Calculated properties

## Y2CuIn (P4/mmm, tetragonal)
PBEsol results
mean atomic volume: 22.9 A^3/atom

## Ga2PAs (P3m1, trigonal)
r²SCAN results
mean atomic volume: 21.5 A^3/atom

## K2Ca2SbBi (P4mm)
HSE06 results
mean atomic volume: 40.2 A^3/atom

## MgHg2SSe2 (Immm)
PET-MAD-S 1.6 (machine-learned potential) results
mean atomic volume: 22.2 A^3/atom